Within r2SCAN, an O atom (bonded to 2 In, 1 Ga and 1 Zn; 2.40 Å from the defect) at an O vacancy (charge +2; the missing O was bonded to 2 In, 1 Ga and 1 Zn; nearest metals Ga at 2.2 Å, Zn at 2.4 Å, In at 2.4 Å, In at 3.0 Å and Zn at 3.4 Å) in a-InGaZnO₄ (remark: such values missed their lab check; a learned potential made the glass) is found to have a ¹⁷O quadrupole coupling constant (C_Q) of 4.48 MHz and an EFG asymmetry parameter η of 0.74. Within rev-vdW-DF2//r2SCAN+rVV10, the reaction HF(g) → HF(surface, split or whole) on α-quartz SiO₂(0001) slab with 3.5 HF adsorbed per nm² of its initially bare, Si–O–Si-bridged face (in-plane supercell area: 1.44 nm2) (remark: not checked against measurements; a rebuilt layer, which a real surface needn't reach) is found to have a mean differential reaction energy over the range from zero to this coverage of -1.27 eV and a coverage-averaged reaction energy, 2.8 nm⁻² → this coverage of -1.44 eV.